r²SCAN+rVV10 run on LiF (100) [Fm3̄m]/NiO (100) [Fm3̄m] finished: work of separation = 1.58 J/m², shortest distance across = 2.03 Å, interface dipole = -1.03 eV
r²SCAN+rVV10 run on Au (111) [Fm3̄m]/GaS (0001) [P6₃/mmc] finished: shortest distance across = 2.81 Å, interface dipole = 0.822 eV
r²SCAN+rVV10 with HSE06 band edges run on BaSnO₃ (100) [Pm3̄m]/La₂O₂S (0001) [P3̄m1] interface finished: valence offset (film less substrate) = -1.18 eV, conduction offset (film less substrate) = -2.68 eV
r²SCAN+rVV10 run on F-43m AgI(110) on Fm-3m CeO2(110) finished: work of separation = 0.516 J/m², shortest distance across = 2.24 Å, interface dipole = 2.03 eV
r²SCAN+rVV10 run on BaZrO₃ (100) [Pm3̄m]/LaSF (001) [P4/nmm] finished: work of separation = 1.11 J/m², shortest distance across = 2.65 Å, interface dipole = -1.50 eV
a dielectric-dependent hybrid+SOC run on NaTaO₃/NaSbO₃ heterojunction, strained to SrTiO₃ (001) (remark: this method failed a lab check: barrier for electrons) finished: electron barrier from the first layer into the second = -1.51 eV
r²SCAN+rVV10 run on InGaN2 [Pna21] finished: shear modulus = 79 GPa, Young's modulus = 206 GPa
r²SCAN+rVV10 with HSE06 band edges run on Fm-3m BaF2(111) on I-42d CaGeN2(110) finished: valence offset (film less substrate) = -4.45 eV, conduction offset (film less substrate) = 0.376 eV
r²SCAN+rVV10 run on Au (110) [Fm3̄m]/GaAs (110) [F4̄3m] finished: shortest distance across = 2.49 Å, interface dipole = 0.419 eV
r²SCAN+rVV10 run on Au(111) on Ti-ended Ti3SiC2(0001) (312 MAX structure) finished: work of separation = 4.37 J/m², work of adhesion (at most twice the metal's surface energy) = 2.45 J/m², contact angle = 0 degrees, spacing = 2.23 Å
r²SCAN+rVV10 with HSE06 band edges run on P63/mmc BN(0001) on F-43m InP(110) finished: valence offset (film less substrate) = -1.07 eV, conduction offset (film less substrate) = 3.06 eV
r²SCAN+rVV10 with HSE06 band edges run on ZrTe₃ (001) [P2₁/m] on top of NaCl (100) [Fm3̄m] (remark: this method failed a lab check: a barrier's change between two metals on one substrate) finished: electron barrier = 4.11 eV, hole barrier = 2.57 eV
an estimate of the branch point (r²SCAN+rVV10) run on Hg₄InGa₇O₁₆ [R3̄m] finished: height of the branch point above the valence-band top = 2.49 eV
r2SCAN run on TiNi₉Ge₂ [Cmmm] finished: shear modulus = 93 GPa, Young's modulus = 243 GPa
r2SCAN run on La₃Ti₄O₁₂ [Pnma] (remark: the magnetic order is undecided) finished: net moment = 0.05 μB/atom
r²SCAN+rVV10 run on Pnma Li3PO4(100) on Pmn21 Cu3AsS4(110) finished: work of separation = 0.297 J/m², shortest distance across = 2.17 Å, interface dipole = -0.590 eV
r2SCAN run on HfTaNi₂Al₂ [Cmc2₁] finished: energy of formation = -0.51 eV/atom
r²SCAN+rVV10 run on W (110) deposited on HfO₂ (1̄11) (baddeleyite structure) (remark: this method failed a lab check: a work of adhesion's change between two substrates) finished: work of separation = 1.93 J/m², work of adhesion (at most twice the metal's surface energy) = 1.93 J/m², contact angle = 120 degrees
r²SCAN+rVV10 run on VIr₃ (110) [Pm3̄m]/CoSi₂ (110) [Fm3̄m] finished: work of separation = 5.11 J/m², shortest distance across = 2.35 Å, contact potential = -0.254 eV
r²SCAN+rVV10 with HSE06 band edges run on CaWO₄ (001) [I4₁/a]/KPrO₂ (101̄4) [R3̄m] interface (remark: 4f levels left out) finished: valence offset (film less substrate) = -2.17 eV, conduction offset (film less substrate) = -1.62 eV
r²SCAN+rVV10 run on Li₂Te (110) [Fm3̄m]/CdTe (110) [F4̄3m] finished: work of separation = 0.741 J/m², shortest distance across = 2.78 Å, interface dipole = -0.525 eV
r²SCAN+rVV10 with HSE06 band edges run on SrCl₂ (110) [Fm3̄m]/SrS₂ (112) [I4/mcm] interface finished: valence offset (film less substrate) = -3.49 eV, conduction offset (film less substrate) = 0.785 eV
r²SCAN+rVV10 run on Fm-3m NdSe(100) on Pbca ZnSb(010) (remark: this method failed a lab check: work of separation) finished: work of separation = 0.996 J/m²
r²SCAN+rVV10 with HSE06 band edges run on PbSe (110) [Fm3̄m]/YScO₃ (100) [Pnma] interface finished: valence offset (film less substrate) = 2.68 eV, conduction offset (film less substrate) = -3.31 eV
r²SCAN+rVV10 with HSE06 band edges run on SrTiO₃ (100) [Pm3̄m]/CuInSe₂ (110) [I4̄2d] interface finished: valence offset (film less substrate) = -1.90 eV, conduction offset (film less substrate) = 0.699 eV
r²SCAN+rVV10 run on LaS (100) [Fm3̄m]/Nb₃Ge (100) [Pm3̄n] finished: work of separation = 1.83 J/m², shortest distance across = 2.44 Å, contact potential = -1.64 eV
r²SCAN+rVV10 run on Ti (0001) [P6₃/mmc]/AlSb (110) [F4̄3m], lattice match 3 finished: shortest distance across = 2.49 Å, interface dipole = 0.432 eV
r²SCAN+rVV10 run on Ama2 Sr2SnS4(010) on P4mm BaTiO3(110) finished: work of separation = 1.05 J/m², shortest distance across = 2.45 Å, interface dipole = 0.00973 eV
r²SCAN+rVV10 with HSE06 band edges run on Pm-3m BaZrO3(100) on Fm-3m PbS(100) finished: valence offset (film less substrate) = -2.33 eV, conduction offset (film less substrate) = 1.90 eV
r²SCAN+rVV10 with HSE06 band edges run on CaF₂ (110) [Fm3̄m]/Sc₂S₃ (001) [Fddd] interface finished: valence offset (film less substrate) = -5.60 eV, conduction offset (film less substrate) = 1.96 eV
r²SCAN+rVV10 with HSE06 band edges run on Sc₂O₃ (100) [Ia3̄]/HfO₂ (001) [Pbca] interface finished: valence offset (film less substrate) = 0.587 eV, conduction offset (film less substrate) = 0.263 eV
r²SCAN+rVV10 with HSE06 band edges run on Ca₂N/ML phosphorene junction (remark: the sheet didn't stay whole; this method failed a lab check: a barrier's change between two contacts, against spectra) finished: electron barrier = 0.338 eV, hole barrier = 1.18 eV